r²SCAN predicts that Ti2NbCuAl4 (Pmmm) has a formation energy from the elements of -0.4 eV per atom. HSE gives In₄SiO₈ (C2/m, #12) a formation energy from the elements of -1.7 eV per atom. RPA@PBEsol gives CoNiGa2 (P4/mmm) (remark: doubtful: it includes the strain energy of another functional's geometry) a formation energy from the elements of -0.3 eV per atom. GGA-PBEsol predicts that SrAlAuS3 (Cmcm) has a formation energy from the elements of -1.1 eV per atom. HSE predicts that Ga₄N₂AsSb (P3m1, #156) has a formation energy from the elements of -0.1 eV per atom. GGA-PBEsol gives Sn2Ge7CSi2 (P1) a formation energy from the elements of 0.2 eV per atom. GGA-PBEsol predicts that KLiZnTe2 (I-4m2) has a formation energy from the elements of -0.8 eV per atom. SevenNet-0+D3(BJ) (machine-learned potential) gives ordered InSe₀.₅S₀.₅ (P2/m, #10) a formation energy from the elements of -0.5 eV per atom. SCAN gives Pd₉AlSn₂ (P-3m1, #164) (remark: doubtful: it includes the strain energy of another functional's geometry) a formation energy from the elements of -0.5 eV per atom. r²SCAN gives Ga₂Al₃P₂As₃ (R3m, #160) a formation energy from the elements of -0.6 eV per atom. r²SCAN+D3(BJ)-ATM predicts that Fr₅CuO₂Po (P4/mmm, #123) has a formation energy from the elements of -1.1 eV per atom. r²SCAN predicts that Zr2GaSb3 (P-4m2) has a formation energy from the elements of -0.7 eV per atom. MACE-MPA-0+D3(BJ) (machine-learned potential) predicts that CsRbK₂Au₂Bi₂ (Pm, #6) has a formation energy from the elements of -0.4 eV per atom. SevenNet-0 (machine-learned potential) predicts that AgCuAl₂ (Cm, #8) has a formation energy from the elements of -0.1 eV per atom. r²SCAN gives LaNbSi3 (P63/mmc) a formation energy from the elements of -0.7 eV per atom. AM05 gives Sc₂ZrIn (P4/mmm, #123) a formation energy from the elements of -0.3 eV per atom.